Computed values

PBE0 gives lithium titanium silicate (space group Pnma) a calculated band gap of 6.06 eV. HSE06 with spin-orbit coupling gives MgKAs (space group P4/nmm) an excess of the least direct gap over the band gap by HSE06 with spin-orbit coupling of 0.04 eV and a narrowing of HSE06's band gap by spin-orbit coupling of 0.09 eV. r2SCAN, quasi-harmonic to first order predicts that Ti2Pt (space group Fd-3m) has a mean linear thermal expansion at 300 K by r2SCAN of 6.6 10⁻⁶/K, a mean linear thermal expansion from 300 to 1000 K by r2SCAN of 6.8 10⁻⁶/K, a mean Grüneisen parameter at 300 K by r2SCAN of 1.41 and a thermal pressure coefficient at 300 K by r2SCAN of 3.34 MPa/K. r2SCAN+rVV10 predicts that a (20-1)-oriented surface of Ga2Y4O9 (space group P21/c) has an ionization energy of 5.54 eV.